DFT results

* In6N2P3Sb (#6): r2SCAN lattice parameter a 5.687 angstrom, b 3.985 angstrom, unit-cell edge length c 12.26 angstrom, crystallographic density Dx 5.569 g/cc, nearest-neighbor distance averaged over all atoms 2.364 angstrom, conventional unit cell angle β 90.30 deg
* LiOsBr6 (#166), P = 1 GPa: GAM volume 34 Å³ per atom
* Tl2CdSiS4 (#121): PBEsol softest optical mode frequency at q = 0 (negative if unstable) 22.11 cm⁻¹
* C21H12OTe2 (#13): rVV10 directionally averaged hole effective mass (harmonic mean) 1.048 m_e
* FeCo2Ni2 (#160), (0001)-plane biaxial strain: +1.5%: LDA magnetization M 1.3 μB per atom
* C8H9NSe (#2): HISS theoretical min. direct gap 3.422 eV
* Sc2InGa2N5 (P-1), P-1 order with 44% unlike pairs: PET-OMAD-S (machine-learned potential) E − E(C2/m ordering) -3.223 meV per atom
* GeSiC (I-4m2): LAK (remark: doubtful: the gap is so narrow that the bands may be crossed or inverted) theoretical min. direct gap 0.387 eV